With GW (G0W0 from PBE), we obtain for cubic boron antimonide a theoretical energy gap of 1.13 eV. With PBE, we obtain for monoclinic Li2N2S3O3 (C2) (uniaxial [100] strain of -1%) a theoretical energy gap of 0.29 eV. Calculations on SiGe (P3m1) (+1% biaxial strain in the (10-10) plane) with PBEsol0 yield a theoretical energy gap of 1.47 eV. Experimentally, Si0.5Ge0.5 (alloy, amorphous) has an optical gap of 1.45 eV (film, hydrogenated a-Si,Ge:H, about 50 at.% Ge, glow discharge, Tauc plot). With HSEsol, we obtain for rhombohedral Bi2Te2Se (R-3m) (-4.5% (0001) biaxial strain) a theoretical energy gap of 0.46 eV. Experimentally, unstrained Bi2Te2Se (R-3m) has a band gap of 0.3 eV. With HSE06@PBE, we obtain for rhombohedral Al2Ga5LaO12 (R3) a theoretical energy gap of 4.31 eV. With PBEsol, we obtain for zeta phase Zn13Fe (+1% (001) biaxial strain) a theoretical energy gap of 0.00 eV. With HSE06@PBE, we obtain for rhombohedral ZrLa4Si2O12 (R-3) (-1.6% (0001) biaxial strain) a theoretical energy gap of 6.20 eV. Calculations on monoclinic ordered Sn0.375Si0.625 (C2/c) with PBE yield a theoretical energy gap of 0.49 eV. Calculations on hexagonal Pd4GeGa (P-6m2) (in the unit cell of Pd4GeSi) with vdW-DF-C09 yield a theoretical energy gap of 0.00 eV. Calculations on monoclinic MnSb2S4 (-1.5% (001) biaxial strain) with LDA yield a theoretical energy gap of 0.33 eV. Experiment gives unstrained MnSb2S4 (phase not stated) a band gap of 1.0 eV (600 to 750 K, thermal gap, electrical conductivity). Calculations on monoclinic Ni2IrTiSi4 (Pm) with PW91 yield a theoretical energy gap of 0.00 eV. With PBEsol, we obtain for tetragonal HgK2F4 (I4/mmm) a theoretical energy gap of 1.83 eV.